Sn$_{3}$PbS$_{2}$Se$_{2}$, atomically thin sheet by HSE (remark: doubtful) => electron affinity 2.73 eV
PtSe2, sheet by HSE06@PBE => electron affinity 4.16 eV
ordered Sn$_{0.5}$Ge$_{0.5}$Sb$_{2}$Te$_{4}$, atomically thin sheet, uniaxial ε = +2% along the shortest lattice translation by GGA-PBEsol => electron affinity 4.38 eV
ordered Sn$_{0.5}$Ge$_{0.5}$S, atomically thin sheet by rev-vdW-DF2 => electron affinity 4.01 eV